{"formula": "diamond (C)", "case": "defect pair of substitutional tin and substitutional oxygen, charge +1, Cs symmetry, atom: the defect's O, with 2 C and 1 Sn as neighbours", "xc": "PBEsol at r²SCAN's lattice", "single-atom (Einstein) wavenumber (stiffest axis, with all other atoms held) [cm-1]": 872}
{"formula": "4H-CSi", "case": "defect pair of a chlorine substitutional on carbon and an arsenic substitutional on silicon, 4H polytype, charge -1, C1 but nearly Cs symmetry, atom: the defect's Cl, with 3 Si as neighbours", "xc": "HSE06 at r²SCAN's lattice", "single-atom (Einstein) wavenumber (stiffest axis, with all other atoms held) [cm-1]": 329}
{"formula": "hexagonal La2O3", "sg": "P-3m1", "case": "Al on La's site next to F on O's site, charge +1, at a 6-fold site of O, Cs symmetry, atom: the defect's F, with 5 La and 6 O as neighbours", "xc": "r2SCAN", "single-atom (Einstein) wavenumber (stiffest axis, with all other atoms held) [cm-1]": 263, "single-atom (Einstein) wavenumber (middle axis, with all other atoms held) [cm-1]": 199, "single-atom (Einstein) wavenumber (softest axis, with all other atoms held) [cm-1]": 196}
{"formula": "CaF2", "sg": "Fm-3m", "case": "Na on Ca's site next to interstitial F, charge 0, Cs symmetry, atom: the defect's F, with 2 F, 1 Na and 1 Ca as neighbours", "xc": "r2SCAN", "remark": "the structure may be metastable in r2SCAN; the structure changed as it relaxed", "single-atom (Einstein) wavenumber (stiffest axis, with all other atoms held) [cm-1]": 456, "single-atom (Einstein) wavenumber (middle axis, with all other atoms held) [cm-1]": 405, "single-atom (Einstein) wavenumber (softest axis, with all other atoms held) [cm-1]": 223}
{"formula": "hafnon (HfO4Si)", "case": "defect pair of hydrogen in an interstitial position and an oxygen monovacancy, charge -2, C1 symmetry, atom: the defect's H, with 2 Hf, 1 Si and 1 O as neighbours", "xc": "r2SCAN", "single-atom (Einstein) wavenumber (stiffest axis, with all other atoms held) [cm-1]": 1715, "single-atom (Einstein) wavenumber (middle axis, with all other atoms held) [cm-1]": 1056, "single-atom (Einstein) wavenumber (softest axis, with all other atoms held) [cm-1]": 911}
{"formula": "wurtzite AlN", "sg": "P63mc", "case": "Hf on Al's site next to O on N's site, charge 0, Cs symmetry, atom: the defect's O, with 3 Al and 1 Hf as neighbours", "xc": "RPBE at r²SCAN's lattice", "single-atom (Einstein) wavenumber (stiffest axis, with all other atoms held) [cm-1]": 686}
{"formula": "HfO2", "sg": "Pca21, no. 29", "case": "defect pair of a strontium substitutional on hafnium and a silicon substitutional on hafnium, charge -2, C1 symmetry, atom: the defect's Si, with 4 O as neighbours", "xc": "r2SCAN", "single-atom (Einstein) wavenumber (stiffest axis, with all other atoms held) [cm-1]": 624, "single-atom (Einstein) wavenumber (middle axis, with all other atoms held) [cm-1]": 569, "single-atom (Einstein) wavenumber (softest axis, with all other atoms held) [cm-1]": 527}
{"formula": "2H-Se2W", "case": "defect pair of a selenium monovacancy and an oxygen substitutional on selenium, 2H polytype, at the measured lattice, charge 0, C3v symmetry, atom: the defect's O, with 3 W as neighbours", "xc": "r2SCAN", "single-atom (Einstein) wavenumber (stiffest axis, with all other atoms held) [cm-1]": 552, "single-atom (Einstein) wavenumber (middle axis, with all other atoms held) [cm-1]": 483, "single-atom (Einstein) wavenumber (softest axis, with all other atoms held) [cm-1]": 482}
{"formula": "monoclinic O2Zr", "case": "defect pair of a calcium substitutional on zirconium and a carbon substitutional on oxygen, charge -2, at a 3-fold site of O, C1 symmetry, atom: the defect's C, with 1 O and 3 Zr as neighbours", "xc": "RPBE at r²SCAN's lattice", "single-atom (Einstein) wavenumber (stiffest axis, with all other atoms held) [cm-1]": 718}
{"formula": "hexagonal GaN", "case": "defect pair of beryllium in an interstitial position and an arsenic substitutional on nitrogen, charge +2, Cs symmetry, atom: the defect's Be, with 3 N and 6 Ga as neighbours", "xc": "r2SCAN", "single-atom (Einstein) wavenumber (stiffest axis, with all other atoms held) [cm-1]": 683, "single-atom (Einstein) wavenumber (middle axis, with all other atoms held) [cm-1]": 664, "single-atom (Einstein) wavenumber (softest axis, with all other atoms held) [cm-1]": 438}